{"formula": "EtSH adsorbed on InP(100)-(2×2), ending in P dimers with one H each", "case": "non-dissociative adsorption, θ = 0.72 nm⁻²", "xc": "r²SCAN+rVV10", "smallest interatomic distance between non-bonded adsorbate S and surface In atoms [Å]": 3.46}
{"formula": "gas-phase formation of Ta(NH2)2Cl3 and HCl from Ta(NH2)Cl4 and NH3 by protonolysis", "xc": "r²SCAN-D4//ωB97X-D3(BJ)", "remark": "the same calculation in ωB97M-V missed its lab check on activation energies; the saddle lies below the separated products", "ΔH‡(298 K) relative to separated reactants on the singlet surface [kJ mol⁻¹]": 42.2}
{"formula": "ordered GeSe0.75S0.25", "sg": "#2", "case": "rhenium substituting for germanium (ReGe), ordered alloy, Wyckoff site 2i with 1 S and 2 Se neighbors at an average distance of 2.53 Å, chemical potentials of the pure elements", "xc": "r²SCAN+rVV10 with HSE06 band edges", "remark": "not checked against measurements", "formation energy with the Fermi level at midgap [eV]": 1.77, "thermodynamically stable charge state at E_F = E_VBM + E_g/2 [e]": -1}
{"formula": "reaction Ni(CH2CHCH2)(Cp)* → Ni(CH2CHCH2)* + (Cp)* on Ni/Si-terminated NiSi(111) precovered with 4.3 I per nm²", "case": "in-plane cell area 1.16 nm²", "xc": "rev-vdW-DF2", "remark": "this method missed its lab check on clean surfaces' barriers; the layer rearranges into a higher form than its reference, and a lower one may exist; the clean surface was searched harder than the layer; DFT didn't follow the whole path; it binds differently on the clean surface; the clean surface's value is doubtful", "change in transition-state energy from the clean surface, with both energies relative to the gas [eV]": 1.39}
{"formula": "oxygen vacancy complexed with NH in the vicinity of the SiO2/InGaZnO4 interface (both amorphous, model 2)", "case": "6.6 Å into the a-InGaZnO4 from interface 1", "xc": "r2SCAN meta-GGA", "remark": "one site in one model; a nearby site is lower; a lower state of another sort isn't counted; a lower structure may be missing; the passivant doesn't stay bonded at the defect; its depth differs with its charge; not checked against measurements", "binding energy of NH relative to the isolated radical (Fermi energy at the a-InGaZnO4 valence-band maximum, positive if favourable) [eV]": 3.08}
{"formula": "amorphous oxide of In and Zn in the atomic ratio 1:1", "case": "O atom (bonded to 2 In and 2 Zn; 3.19 Å from the defect) at an O vacancy with one H 2.2 Å away (charge -1; as H on metal; the missing O was bonded to 2 In and 1 Zn; the metals nearest to the vacant site are In at 1.6 Å, In at 1.8 Å, Zn at 2.3 Å, In at 3.2 Å and In at 3.3 Å)", "xc": "LAK on r²SCAN geometries", "remark": "such values missed their lab check; a learned potential made the glass; the structure isn't a minimum in HSE06; it may ionize in a larger cell; metals trap two of the electrons, and in HSE06 such forms are almost never as stable as charge +1; the sign means little, as η is near 1", "¹⁷O quadrupolar coupling constant C_Q [MHz]": -1.75}
{"formula": "Mo(110) (clean)", "case": "band of the Al-O stretch of O bonded to Al, C and two Mo (mixed with the skeletal bend at O bonded to Al, C and two Mo; skeletal bend at Mo bonded to Al, 10 Mo and O; the higher in wavenumber of 2 such; one mode per cell) at the reacting site after the step AlMe2(OiPr) → AlMe(OiPr)* + Me*, in-plane cell area of 1.1 nm²", "xc": "r²SCAN+rVV10", "remark": "the product may have lower forms", "bond length averaged over the stretching bonds [Å]": 1.867, "bond-projected interatomic force constant in Cartesian coordinates [eV/Å²]": 7.9, "relative contribution of the named vibration to the band [%]": 21}
{"formula": "hydroxylated anatase TiO2(001), with 4.7 terminal OH per nm²", "case": "C atom (in C2H7O3Ti; bonded to 3 H and O; one of 2 alike) of the adsorbed product of the step O-Ti(OMe)3* + H2O → O-Ti(OH)(OMe)2* + MeOH (earlier: Ti(OMe)4 monomer binds at O-H and loses OMe as MeOH), coverage 0.78 per nm²", "xc": "r²SCAN ΔSCF on r²SCAN+rVV10 geometries", "remark": "not checked against measurements; the real surface's full reconstruction is left out; the product may have lower forms", "core-level C 1s binding-energy shift (relative to C bonded to 3 H and O in gaseous Ti(OMe)4) [eV]": -0.35, "initial-state part of the C 1s shift (relative to C bonded to 3 H and O in gaseous Ti(OMe)4) [eV]": 0.73, "final-state (screening) part of the C 1s shift (relative to C bonded to 3 H and O in gaseous Ti(OMe)4) [eV]": -1.08}
{"formula": "gaseous GeH2(OH)", "case": "name: dihydrido(hydroxo)germanium", "xc": "binary-encounter-Bethe (BEB) theory on G0W0 levels//ωB97X-D3(BJ)", "remark": "this method missed its lab check", "maximum total electron-impact ionization cross section [Å²]": 6.36}
{"formula": "conversion of the ring species cyclo[C(CH3)CH2CH2CH2CH2]* to cyclo[C(CH3)CH2CH2CH2CH]* with release of H* onto Rh(100)", "xc": "r²SCAN+rVV10//rev-vdW-DF2", "remark": "not checked against measurements", "reaction energy with each species adsorbed separately [eV]": -0.65}
{"formula": "silicon", "sg": "#227", "case": "arsenic replacing silicon at the Shockley partial of 90° character, Burgers vector 1/6⟨112⟩, line along ⟨110⟩, glide plane (111), core structure: glide set, with the single-period reconstruction, one defect per 15.4 Å of line", "xc": "HSE06 on r²SCAN geometries", "remark": "the same calculation in r2SCAN missed its lab check", "dislocation binding energy for a Fermi level 0.1 eV above the valence band maximum, positive if attractive [eV]": 0.15, "dislocation binding energy for a Fermi level 0.98 eV above the valence band maximum, positive if attractive [eV]": 0.56}
{"formula": "formation of CHOH* and O* from HCOOH* on the Ru(0001) slab with Cp preadsorbed at a surface density of 1.9 nm⁻²", "case": "in-plane cell area 1.59 nm²", "xc": "optB88-vdW//rev-vdW-DF2", "remark": "the same calculation in rev-vdW-DF2 missed its lab check on clean surfaces' barriers; an adsorbed state may be short-lived", "activation energy of the reverse reaction from the separately adsorbed products [eV]": 1.27}